{"compound": "GeHfNb₂Si₂Zr₃", "space_group": "Amm2", "method": "r2SCAN+rVV10", "remark": "doubtful: it includes the strain energy of another functional's geometry", "ΔE_mix vs. P6̄2m Hf₃Zr₃GeSi₂ and P6̄2m Nb₃Zr₃GeSi₂ [meV per atom]": -12.85}
{"compound": "GeHf₂NbSi₂Zr₃", "space_group": "Amm2", "method": "AM05", "remark": "doubtful: it includes the strain energy of another functional's geometry", "ΔE_mix vs. P6̄2m Hf₃Zr₃GeSi₂ and P6̄2m Nb₃Zr₃GeSi₂ [meV per atom]": -10.98}